Simulation summary

Q: What does rev-vdW-DF2 give for CH<sub>3</sub>CHCH<sub>2</sub>(ads) → CH<sub>2</sub>CHCH<sub>2</sub>(ads) + H(ads) on Ir(211) at an O precoverage of 3.7 nm⁻² (simulation cell of 1.09 nm² in the surface plane) (remark: the barrier may be too high, as the path starts above the reactants' lowest state)?
A: The C-H distance in the transition state (breaking bond) is 1.50 Å, the magnitude of the transition state's imaginary frequency (rigid slab) is 666 cm-1, the net Bader charge on the adsorbate in the transition state is 0.10 e and the zero-point correction to the forward barrier is -0.12 eV.

Q: What does rev-vdW-DF2 give for *CCH<sub>2</sub>CH<sub>2</sub>CO + *O → *CCHCH<sub>2</sub>CO + *OH on Ru(0001)?
A: The C-H distance in the transition state (breaking bond) is 1.44 Å, the H-O distance in the transition state (forming bond) is 1.33 Å, the magnitude of the transition state's imaginary frequency (rigid slab) is 1547 cm-1, the net Bader charge on the adsorbate in the transition state is -1.53 e and the zero-point correction to the forward barrier is -0.16 eV.

Q: What does rev-vdW-DF2 give for *N(CH<sub>3</sub>)<sub>3</sub> → *CH<sub>3</sub>N(CH<sub>2</sub>)CH<sub>3</sub> + *H on RuAl(100) (Al-terminated)?
A: The C-H distance in the transition state (breaking bond) is 1.48 Å, the magnitude of the transition state's imaginary frequency (rigid slab) is 1354 cm-1, the net Bader charge on the adsorbate in the transition state is -0.68 e and the zero-point correction to the forward barrier is -0.18 eV.

Task: estimate the rev-vdW-DF2 result for the reaction CH3CH2CH3* → CH3CH2CH2* + H* on Co/Si-terminated CoSi(100).
Answer: C-H distance in the transition state (breaking bond) 1.69 Å, magnitude of the transition state's imaginary frequency (rigid slab) 636 cm-1, net Bader charge on the adsorbate in the transition state -0.27 e and zero-point correction to the forward barrier -0.10 eV

Task: estimate the rev-vdW-DF2 result for the reaction PhEt* → cyclo[C(CHCH3)CHCHCHCHCH]* + H* on Mo(110) (PhEt: ethylbenzene).
Answer: C-H distance in the transition state (breaking bond) 1.47 Å, magnitude of the transition state's imaginary frequency (rigid slab) 843 cm-1, net Bader charge on the adsorbate in the transition state -1.06 e and zero-point correction to the forward barrier -0.13 eV

Q: What does rev-vdW-DF2 give for bond scission in adsorbed CH<sub>3</sub>NCH yielding CH<sub>2</sub>NCH* + H* on the Ni/Si termination of NiSi(010) (Miller indices for b < a < c)?
A: The C-H distance in the transition state (breaking bond) is 1.61 Å, the magnitude of the transition state's imaginary frequency (rigid slab) is 716 cm-1, the net Bader charge on the adsorbate in the transition state is -1.62 e and the zero-point correction to the forward barrier is -0.16 eV.

Task: estimate the rev-vdW-DF2 result for the splitting of surface-bound Ni(CH<sub>2</sub>CHCH<sub>2</sub>) into surface-bound Ni(CH<sub>2</sub>CHCH) and H on the Al/Ni-terminated (110) face of NiAl already carrying 6.4 Al(CH<sub>3</sub>) adsorbates per square nanometer (simulation cell of 0.94 nm² in the surface plane) (remark: the layer rearranges into a higher form than its reference, and a lower one may exist).
Answer: C-H distance in the transition state (breaking bond) 1.59 Å, magnitude of the transition state's imaginary frequency (rigid slab) 1023 cm-1, net Bader charge on the adsorbate in the transition state -1.16 e and zero-point correction to the forward barrier -0.19 eV

Task: estimate the rev-vdW-DF2 result for *CH<sub>3</sub>N(C)CHCN(CH<sub>2</sub>)CH<sub>3</sub> + *O → *CH<sub>3</sub>N(C)CHCN(CH)CH<sub>3</sub> + *OH on Co(0001).
Answer: C-H distance in the transition state (breaking bond) 1.44 Å, H-O distance in the transition state (forming bond) 1.26 Å, magnitude of the transition state's imaginary frequency (rigid slab) 1512 cm-1, net Bader charge on the adsorbate in the transition state -1.63 e and zero-point correction to the forward barrier -0.14 eV

Task: estimate the rev-vdW-DF2 result for CH<sub>3</sub>CH(CH<sub>3</sub>)O(a) → CH<sub>3</sub>C(CH<sub>3</sub>)O(a) + H(a) on the Rh(111) facet.
Answer: C-H distance in the transition state (breaking bond) 1.54 Å, magnitude of the transition state's imaginary frequency (rigid slab) 742 cm-1, net Bader charge on the adsorbate in the transition state -0.32 e and zero-point correction to the forward barrier -0.18 eV

Q: What does rev-vdW-DF2 give for Pt(CH<sub>2</sub>CHCH<sub>2</sub>)* ⟶ Pt(CH<sub>2</sub>CHCH)* + H* at the Si-terminated (011) facet of PtSi (lattice constants b < a < c) (remark: the barrier may be too low, as DFT didn't follow the whole path)?
A: The C-H distance in the transition state (breaking bond) is 1.65 Å, the magnitude of the transition state's imaginary frequency (rigid slab) is 760 cm-1, the net Bader charge on the adsorbate in the transition state is -1.00 e and the zero-point correction to the forward barrier is -0.14 eV.

Task: estimate the rev-vdW-DF2 result for the reaction Cu(iPr-amd)* → Cu(CH3CH(CH3)NC(CH3)NC(CH3)CH3)* + H* on Cu(111) (iPr-amd: N,N'-diisopropylacetamidinate).
Answer: C-H distance in the transition state (breaking bond) 1.62 Å, magnitude of the transition state's imaginary frequency (rigid slab) 864 cm-1, net Bader charge on the adsorbate in the transition state 0.00 e and zero-point correction to the forward barrier -0.21 eV

Task: estimate the rev-vdW-DF2 result for the reaction CH2CHCHC* → CHCHCHC* + H* on N/Ti-terminated TiN(100).
Answer: C-H distance in the transition state (breaking bond) 1.49 Å, magnitude of the transition state's imaginary frequency (rigid slab) 1106 cm-1, net Bader charge on the adsorbate in the transition state -0.39 e and zero-point correction to the forward barrier -0.13 eV

Q: What does rev-vdW-DF2 give for *CH<sub>3</sub>NH → *CH<sub>2</sub>NH + *H on NbSi<sub>2</sub>(10-12) (Si-terminated)?
A: The C-H distance in the transition state (breaking bond) is 1.63 Å, the magnitude of the transition state's imaginary frequency (rigid slab) is 851 cm-1, the net Bader charge on the adsorbate in the transition state is -0.96 e and the zero-point correction to the forward barrier is -0.18 eV.

Q: What does rev-vdW-DF2 give for the elementary step CH<sub>2</sub>CH* → C<sub>2</sub>H<sub>2</sub>* + H* over the silicon-terminated (021) facet of C49-phase TiSi<sub>2</sub> (axis convention a < c < b)?
A: The C-H distance in the transition state (breaking bond) is 1.62 Å, the magnitude of the transition state's imaginary frequency (rigid slab) is 887 cm-1, the net Bader charge on the adsorbate in the transition state is -1.88 e and the zero-point correction to the forward barrier is -0.20 eV.

Task: estimate the rev-vdW-DF2 result for bond cleavage in adsorbed CH<sub>3</sub>CH yielding CH<sub>3</sub>C* + H* on the Mo/Si termination of tetragonal MoSi<sub>2</sub>(110).
Answer: C-H distance in the transition state (breaking bond) 1.56 Å, magnitude of the transition state's imaginary frequency (rigid slab) 805 cm-1, net Bader charge on the adsorbate in the transition state -1.52 e and zero-point correction to the forward barrier -0.10 eV

Q: What does rev-vdW-DF2 give for *CHCHCHC → *CHCHCC + *H on CoSi<sub>2</sub>(111) (Si-terminated)?
A: The C-H distance in the transition state (breaking bond) is 1.58 Å, the magnitude of the transition state's imaginary frequency (rigid slab) is 961 cm-1, the net Bader charge on the adsorbate in the transition state is -1.99 e and the zero-point correction to the forward barrier is -0.18 eV.

Task: estimate the rev-vdW-DF2 result for the reaction CH3CH2CH3* → CH3CHCH3* + H* on Al-terminated Al3Ti(110).
Answer: C-H distance in the transition state (breaking bond) 1.65 Å, magnitude of the transition state's imaginary frequency (rigid slab) 1165 cm-1, net Bader charge on the adsorbate in the transition state -0.92 e and zero-point correction to the forward barrier -0.19 eV

Task: estimate the rev-vdW-DF2 result for the reaction CHCHC* → CCHC* + H* on Ni(111).
Answer: C-H distance in the transition state (breaking bond) 1.79 Å, magnitude of the transition state's imaginary frequency (rigid slab) 730 cm-1, net Bader charge on the adsorbate in the transition state -0.80 e and zero-point correction to the forward barrier -0.13 eV

Task: estimate the rev-vdW-DF2 result for the reaction Mo(N(CH3)2)4* → Mo(CH3NCH2)(N(CH3)2)3* + H* on Mo/N-terminated β-Mo2N(001).
Answer: C-H distance in the transition state (breaking bond) 1.57 Å, magnitude of the transition state's imaginary frequency (rigid slab) 980 cm-1, net Bader charge on the adsorbate in the transition state -0.92 e and zero-point correction to the forward barrier -0.15 eV

Q: What does rev-vdW-DF2 give for Ir(CH<sub>2</sub>CHCH<sub>2</sub>)<sub>2</sub>* ⟶ Ir(CH<sub>2</sub>CHCH<sub>2</sub>)(CH<sub>2</sub>CCH<sub>2</sub>)* + H* at the Si-terminated (011) facet of IrSi (lattice constants b < a < c)?
A: The C-H distance in the transition state (breaking bond) is 1.54 Å, the magnitude of the transition state's imaginary frequency (rigid slab) is 797 cm-1, the net Bader charge on the adsorbate in the transition state is -1.33 e and the zero-point correction to the forward barrier is -0.16 eV.

Q: What does rev-vdW-DF2 give for the reaction Ru(acac)2(CO)2* → Ru(CH3C(O)CC(CH3)O)(acac)(CO)2* + H* on Ru/Si-terminated CsCl-type RuSi(110) (acac: acetylacetonate)?
A: The C-H distance in the transition state (breaking bond) is 1.67 Å, the magnitude of the transition state's imaginary frequency (rigid slab) is 816 cm-1, the net Bader charge on the adsorbate in the transition state is -1.79 e and the zero-point correction to the forward barrier is -0.18 eV.

Task: estimate the rev-vdW-DF2 result for *CHNH → *CNH + *H on TaSi<sub>2</sub>(10-12) (Si-terminated) (remark: the surface itself rearranges).
Answer: C-H distance in the transition state (breaking bond) 1.67 Å, magnitude of the transition state's imaginary frequency (rigid slab) 914 cm-1, net Bader charge on the adsorbate in the transition state -1.45 e and zero-point correction to the forward barrier -0.17 eV

Q: What does rev-vdW-DF2 give for the reaction (Cp)* → cyclo[CCHCHCHCH]* + H* on Si-terminated MnP-type RhSi(011) (axes b < a < c) (remark: the barrier may be too low, as DFT didn't follow the whole path)?
A: The C-H distance in the transition state (breaking bond) is 1.78 Å, the magnitude of the transition state's imaginary frequency (rigid slab) is 545 cm-1, the net Bader charge on the adsorbate in the transition state is -0.59 e and the zero-point correction to the forward barrier is -0.16 eV.

Q: What does rev-vdW-DF2 give for cleavage of hydrogen from surface-bound CH<sub>3</sub>CHNCH<sub>3</sub>, with CH<sub>3</sub>CNCH<sub>3</sub> and H both staying adsorbed, on θ-CuAl<sub>2</sub>(001) terminated by aluminum?
A: The C-H distance in the transition state (breaking bond) is 1.58 Å, the magnitude of the transition state's imaginary frequency (rigid slab) is 511 cm-1, the net Bader charge on the adsorbate in the transition state is -1.57 e and the zero-point correction to the forward barrier is -0.16 eV.

Task: estimate the rev-vdW-DF2 result for CH<sub>3</sub>CH<sub>2</sub>CH<sub>2</sub>* ⟶ CH<sub>3</sub>CH<sub>2</sub>CH* + H* at the Ni-terminated (100) facet of δ-phase Ni<sub>2</sub>Si (lattice constants b < a < c).
Answer: C-H distance in the transition state (breaking bond) 1.97 Å, magnitude of the transition state's imaginary frequency (rigid slab) 359 cm-1, net Bader charge on the adsorbate in the transition state -0.77 e and zero-point correction to the forward barrier -0.14 eV

Q: What does rev-vdW-DF2 give for CH<sub>2</sub>NH<sub>2</sub>(ads) → CHNH<sub>2</sub>(ads) + H(ads) on RhAl(110) with mixed Al/Rh termination?
A: The C-H distance in the transition state (breaking bond) is 1.66 Å, the magnitude of the transition state's imaginary frequency (rigid slab) is 756 cm-1, the net Bader charge on the adsorbate in the transition state is -0.47 e and the zero-point correction to the forward barrier is -0.15 eV.